| compound | symmetry | case | functional | remark | result |
|---|---|---|---|---|---|
| indium gallium zinc oxide (InGaZnO4) | P2/m, No. 10 | Ag replacing Ga (AgGa), Ga and Zn ordered in rows, charge -1, spin 1/2, about Cs symmetry, nucleus: O with 2 Zn at 1.91 Å, 1 Ga at 1.96 Å and 1 Ag at 2.23 Å, 2.23 Å from the atom with the most spin | PBEsol on HSE06 geometries | - | isotropic hyperfine parameter a for ¹⁷O -22.3 MHz; oxygen-17 anisotropic hyperfine constant b, defined by A∥ = a + 2b -12.2 MHz; e²qQ/h for ¹⁷O 0.34 MHz; ∫(ρ↑ − ρ↓) dV over the atom's Voronoi cell 0.074 electrons |
| rutile TiO2 | P42/mnm | vacancy of Ti, charge -1, spin 1/2, about C1 symmetry, nucleus: O with 3 Ti at 1.89 to 2.03 Å, 2.46 Å from the atom with the most spin | r2SCAN on HSE06 geometries | this charge is never the stable one; the state is in doubt; in a test radical the isotropic part was over 25% off the all-electron value | isotropic hyperfine parameter a for ¹⁷O -13.0 MHz; oxygen-17 anisotropic hyperfine constant b, defined by A∥ = a + 2b -6.57 MHz |
| baddeleyite-type HfO2 | - | Au replacing Hf (AuHf), charge -2, spin 1/2, about C1 symmetry, nucleus: O with 2 Hf at 1.99 to 2.06 Å and 1 Au at 2.08 Å, 2.08 Å from the atom with the most spin | DD-PBE0 on HSE06 geometries | - | isotropic hyperfine parameter a for ¹⁷O -72.8 MHz; oxygen-17 anisotropic hyperfine constant b, defined by A∥ = a + 2b -18.4 MHz; e²qQ/h for ¹⁷O -3.61 MHz; ∫(ρ↑ − ρ↓) dV over the atom's Voronoi cell 0.112 electrons |
| monoclinic ZrO2 | P21/c | interstitial O next to interstitial O, charge +1, spin 1/2, about C1 symmetry, nucleus: O with 1 O at 1.36 Å and 3 Zr at 2.22 to 2.83 Å, part of the defect and with the most spin | DD-PBE0 on HSE06 geometries | - | isotropic hyperfine parameter a for ¹⁷O -41.6 MHz; oxygen-17 anisotropic hyperfine constant b, defined by A∥ = a + 2b -103 MHz; ∫(ρ↑ − ρ↓) dV over the atom's Voronoi cell 0.557 electrons |
| corundum (Al2O3) | - | Mg replacing Al (MgAl), charge +1, spin 1, about C1 symmetry, nucleus: O with 4 Al at 1.87 to 2.02 Å, 2.48 Å from the atom with the most spin | HSE06 | - | isotropic hyperfine parameter a for ¹⁷O -9.40 MHz; oxygen-17 anisotropic hyperfine constant b, defined by A∥ = a + 2b -12.6 MHz; e²qQ/h for ¹⁷O -1.08 MHz; EFG asymmetry parameter η 0.78; ∫(ρ↑ − ρ↓) dV over the atom's Voronoi cell 0.145 electrons; PAW-sphere s spin population of the atom 0.003 electrons |
| beta-Ga2O3 | - | C replacing O (CO), charge +1, spin 1/2, on the O site with 3 Ga at a mean 1.87 Å, about Cs symmetry, nucleus: O with 1 C at 1.45 Å and 2 Ga at 1.99 to 2.00 Å, 1.45 Å from the atom with the most spin | PBEsol on HSE06 geometries | this charge is never the stable one | isotropic hyperfine parameter a for ¹⁷O -2.70 MHz; oxygen-17 anisotropic hyperfine constant b, defined by A∥ = a + 2b -11.4 MHz; e²qQ/h for ¹⁷O -6.86 MHz; ∫(ρ↑ − ρ↓) dV over the atom's Voronoi cell 0.066 electrons |
| α-quartz SiO2 | - | Au replacing Si (AuSi), charge -2, spin 1/2, about C1 symmetry, nucleus: O with 2 Si at 1.61 to 1.62 Å, 3.49 Å from the atom with the most spin | HSE06 | - | isotropic hyperfine parameter a for ¹⁷O -3.69 MHz; oxygen-17 anisotropic hyperfine constant b, defined by A∥ = a + 2b -0.88 MHz; e²qQ/h for ¹⁷O -5.44 MHz; EFG asymmetry parameter η 0.19; ∫(ρ↑ − ρ↓) dV over the atom's Voronoi cell 0.012 electrons; spin-up minus spin-down p occupation in the atom's PAW sphere 0.003 electrons |
| ordered Hf0.5Zr0.5O2 | Pc, No. 7 | H–O defect pair (H(i)–O(i)), polar orthorhombic phase, Hf and Zr in alternate (001) planes, charge 0, spin 1/2, about C1 symmetry, nucleus: O with 2 O at 2.05 to 2.30 Å, 2 Hf at 2.08 to 2.13 Å and 1 Zr at 2.23 Å, part of the defect and with the most spin | PBEsol on HSE06 geometries | this charge is never the stable one | isotropic hyperfine parameter a for ¹⁷O -35.5 MHz; oxygen-17 anisotropic hyperfine constant b, defined by A∥ = a + 2b -78.3 MHz; e²qQ/h for ¹⁷O -6.88 MHz; ∫(ρ↑ − ρ↓) dV over the atom's Voronoi cell 0.495 electrons |
| ZrSiO4 | I41/amd | N on O's site, charge 0, spin 1/2, about Cs symmetry, nucleus: O with 1 Si at 1.63 Å and 2 Zr at 2.13 to 2.29 Å, 2.86 Å from the atom with the most spin, mean of 2 alike | HSE06 | - | isotropic hyperfine parameter a for ¹⁷O -2.41 MHz; oxygen-17 anisotropic hyperfine constant b, defined by A∥ = a + 2b -1.69 MHz; e²qQ/h for ¹⁷O -2.83 MHz; EFG asymmetry parameter η 0.82; ∫(ρ↑ − ρ↓) dV over the atom's Voronoi cell 0.008 electrons; spin-up minus spin-down p occupation in the atom's PAW sphere 0.007 electrons |
| antiferrodistortive SrTiO3 | - | Mg replacing Ti (MgTi), charge -1, spin 1/2, about C1 symmetry, nucleus: O with 1 Ti at 1.82 Å, 1 Mg at 2.03 Å and 3 Sr at 2.61 to 2.83 Å, 2.94 Å from the atom with the most spin | PBEsol on HSE06 geometries | this charge is never the stable one; some of the distortion may be the host's own | isotropic hyperfine parameter a for ¹⁷O -3.14 MHz; oxygen-17 anisotropic hyperfine constant b, defined by A∥ = a + 2b -6.08 MHz; e²qQ/h for ¹⁷O -0.97 MHz; ∫(ρ↑ − ρ↓) dV over the atom's Voronoi cell 0.038 electrons |
| sinoite (Si2N2O) | - | Si-site vacancy (VSi), charge -1, spin 1/2, about C1 symmetry, nucleus: O with 2 Si at 1.63 Å, 2.59 Å from the atom with the most spin | r2SCAN on HSE06 geometries | this charge is never the stable one; in a test radical the isotropic part was over 25% off the all-electron value | isotropic hyperfine parameter a for ¹⁷O -11.2 MHz; oxygen-17 anisotropic hyperfine constant b, defined by A∥ = a + 2b -9.42 MHz |
| Hf1 O4 Si1 | I4_1/amd, No. 141 | oxygen divacancy (VO–VO), charge -3, spin 1/2, about C1 symmetry, nucleus: O with 1 Si at 1.71 Å and 2 Hf at 2.08 to 2.17 Å, 3.76 Å from the atom with the most spin | HSE06 | - | isotropic hyperfine parameter a for ¹⁷O -22.6 MHz; oxygen-17 anisotropic hyperfine constant b, defined by A∥ = a + 2b -2.60 MHz; ∫(ρ↑ − ρ↓) dV over the atom's Voronoi cell 0.020 electrons; PAW-sphere s spin population of the atom 0.002 electrons; spin-up minus spin-down p occupation in the atom's PAW sphere 0.011 electrons |
| tetragonal GeO2 | - | Ge-site vacancy (VGe), charge 0, spin 1, about Cs symmetry, nucleus: O with 3 Ge at 1.83 to 1.90 Å, 4.49 Å from the atom with the most spin, mean of 2 alike | DD-PBE0 on HSE06 geometries | a lower, rearranged state exists; the state is in doubt; the ground state is unsure | isotropic hyperfine parameter a for ¹⁷O -2.44 MHz; oxygen-17 anisotropic hyperfine constant b, defined by A∥ = a + 2b -0.75 MHz; e²qQ/h for ¹⁷O 7.48 MHz; ∫(ρ↑ − ρ↓) dV over the atom's Voronoi cell 0.007 electrons |
| beta-Si3N4 | P6_3/m, No. 176 | Mg–O defect pair (MgSi–ON), charge +1, spin 1, on the N site with 3 Si at a mean 1.74 Å, about C1 symmetry, nucleus: O with 2 Si at 1.68 to 1.71 Å and 1 Mg at 1.94 Å, part of the defect, 3.24 Å from the atom with the most spin | r2SCAN on HSE06 geometries | in a test radical the isotropic part was over 25% off the all-electron value | isotropic hyperfine parameter a for ¹⁷O 0.59 MHz; oxygen-17 anisotropic hyperfine constant b, defined by A∥ = a + 2b -0.17 MHz |
| bixbyite In2O3 | Ia-3, No. 206 | N–N defect pair (NO–NO), charge +1, spin 1/2, about C2 symmetry, nucleus: O with 4 In at 2.12 to 2.27 Å, 3.28 Å from the atom with the most spin, mean of 2 alike | DD-PBE0 on HSE06 geometries | - | isotropic hyperfine parameter a for ¹⁷O -9.86 MHz; oxygen-17 anisotropic hyperfine constant b, defined by A∥ = a + 2b -2.73 MHz; e²qQ/h for ¹⁷O -1.59 MHz; ∫(ρ↑ − ρ↓) dV over the atom's Voronoi cell 0.016 electrons |